Formula & Symmetry & Method & Volume per atom [Å³/atom] \\
\hline
In5AlN6 & P-4m2 & DFT-PBEsol & 14.5 \\